DFT results

PbZr0.5Ti0.5O3(001) thin-film capacitor (polar tetragonal P4mm phase) with Co-terminated CoAl(001) electrodes at zero bias (short circuit), 16 cation planes thick, ending in (Zr,Ti)O2 below and PbO above, ordered alloy, CsCl-type CoAl strained to fit the film, abrupt single-domain model, polarized toward the top interface, planes counted from the interface that the polarization points away from
functional: r2SCAN+rVV10
remark: not checked against measurements
mean cation Bader charge q_Bader in cation plane 1: 2.37 e
mean cation Bader charge q_Bader in cation plane 2: 1.41 e
mean cation Bader charge q_Bader in cation plane 3: 2.46 e
mean cation Bader charge q_Bader in cation plane 4: 1.40 e
mean cation Bader charge q_Bader in cation plane 5: 2.46 e
mean cation Bader charge q_Bader in cation plane 6: 1.40 e

Pt(001)/P4mm-KNbO3(001)/Pt(001) junction in short circuit, 16 cation planes, lower termination NbO2, upper termination KO, face-centered cubic Pt epitaxially strained to the film, no intermixing, single domain, P away from the lower interface, planes counted from the lower interface, from which P points away
functional: r2SCAN+rVV10
remark: not checked against measurements
mean cation Bader charge q_Bader in cation plane 1: 2.65 e
mean cation Bader charge q_Bader in cation plane 2: 0.84 e
mean cation Bader charge q_Bader in cation plane 3: 2.84 e
mean cation Bader charge q_Bader in cation plane 4: 0.83 e
mean cation Bader charge q_Bader in cation plane 5: 2.84 e
mean cation Bader charge q_Bader in cation plane 6: 0.83 e

(0001)-oriented wurtzite-type ZnO between N-terminated MoN(0001) electrodes at zero bias, 8 cation layers in the film, MoN (NiAs prototype) strained to the film's in-plane lattice, sharp-interface monodomain model, layers indexed from tail to head of P
functional: r2SCAN+rVV10
remark: not checked against measurements; an electrode reconstructed
mean cation Bader charge q_Bader in cation plane 1: 1.33 e
mean cation Bader charge q_Bader in cation plane 2: 1.31 e
mean cation Bader charge q_Bader in cation plane 3: 1.27 e
mean cation Bader charge q_Bader in cation plane 4: 1.27 e
mean cation Bader charge q_Bader in cation plane 5: 1.27 e
mean cation Bader charge q_Bader in cation plane 6: 1.27 e